* Sr3Pd4Al7 in C2/m, monoclinic: DFT (r2SCAN) σ_abs/V for a small spherical nanoparticle in water at λ = 400–700 nm 27 μm²/μm³, σ_abs/V for a small spherical nanoparticle in water at λ = 700–1350 nm 6.0 μm²/μm³